First-principles data

Cs₂InGaSe₄ (cesium indium gallium selenide) (I4̄2m) / GGA-PBEsol / stiffness matrix element C13: 7.83 GPa / stiffness matrix element C33: 82.45 GPa / stiffness matrix element C44: 9.50 GPa / Poisson's ratio (Voigt–Reuss–Hill average): 0.278 / speed of sound (longitudinal, polycrystalline): 2.721 km/s / vt (polycrystal): 1.510 km/s
TiTaRuAl (P4mm) / GGA-PBEsol / stiffness matrix element C13: 132.3 GPa / stiffness matrix element C33: 159.6 GPa / stiffness matrix element C44: 80.15 GPa / Poisson's ratio (Voigt–Reuss–Hill average): 0.316 / speed of sound (longitudinal, polycrystalline): 5.132 km/s / vt (polycrystal): 2.662 km/s
SnSiC2 (P3m1) / GGA-PBE / stiffness matrix element C13: 45.69 GPa / stiffness matrix element C33: 390.3 GPa / stiffness matrix element C44: 98.07 GPa / Poisson's ratio (Voigt–Reuss–Hill average): 0.192 / empirically estimated Vickers hardness: 17.81 GPa / speed of sound (longitudinal, polycrystalline): 7.679 km/s
ordered Ge₀.₁₂₅Si₀.₈₇₅ (I4̄2m), constrained to the SnSi₇ lattice / GGA-PBE / stiffness matrix element C13: 34.92 GPa / stiffness matrix element C33: 125.9 GPa / stiffness matrix element C44: 67.56 GPa / Poisson's ratio (Voigt–Reuss–Hill average): 0.158 / speed of sound (longitudinal, polycrystalline): 7.488 km/s / vt (polycrystal): 4.772 km/s
NaAgS (sodium silver sulfide) (I4/mmm) / GGA-PBE / stiffness matrix element C13: 10.38 GPa / stiffness matrix element C33: 47.01 GPa / stiffness matrix element C44: 1.22 GPa / Poisson's ratio (Voigt–Reuss–Hill average): 0.393
ordered In₀.₅Ga₀.₅Se (P4/mmm) / GGA-PBEsol / stiffness matrix element C13: 40.35 GPa / stiffness matrix element C33: 112.9 GPa / stiffness matrix element C44: 16.43 GPa / Poisson's ratio (Voigt–Reuss–Hill average): 0.346 / speed of sound (longitudinal, polycrystalline): 3.811 km/s / vt (polycrystal): 1.847 km/s
Sn₂ZrTiO₄S₂ (I4mm) / DFT-LDA / stiffness matrix element C13: 79.19 GPa / stiffness matrix element C33: 92.21 GPa / stiffness matrix element C44: 23.62 GPa
Li₂NbBiO₆ (lithium niobium bismuth oxide) (R3) / DFT-LDA / stiffness matrix element C13: 26.14 GPa / stiffness matrix element C33: 118.0 GPa / stiffness matrix element C44: 21.36 GPa / Poisson's ratio (Voigt–Reuss–Hill average): 0.316 / speed of sound (longitudinal, polycrystalline): 4.516 km/s / vt (polycrystal): 2.342 km/s
CsGeBrI₂ (P4/mmm) / rev-vdW-DF2 / stiffness matrix element C13: 9.94 GPa / stiffness matrix element C33: 47.20 GPa / stiffness matrix element C44: 10.53 GPa / Poisson's ratio (Voigt–Reuss–Hill average): 0.255 / speed of sound (longitudinal, polycrystalline): 2.935 km/s / vt (polycrystal): 1.683 km/s
Rh-Au-Sn compound RhAuSn₂ (P3̄m1) / GGA-PBE / stiffness matrix element C13: 69.14 GPa / stiffness matrix element C33: 204.2 GPa / stiffness matrix element C44: 42.91 GPa / Poisson's ratio (Voigt–Reuss–Hill average): 0.355 / speed of sound (longitudinal, polycrystalline): 3.748 km/s / vt (polycrystal): 1.778 km/s
ordered Sc₀.₅In₀.₅N (P3̄m1) / GGA-PBEsol / stiffness matrix element C13: 100.2 GPa / stiffness matrix element C33: 379.7 GPa / stiffness matrix element C44: 108.9 GPa
Al3Sb2As (I-4m2) / GGA-PBE / stiffness matrix element C13: 39.51 GPa / stiffness matrix element C33: 82.13 GPa / stiffness matrix element C44: 39.68 GPa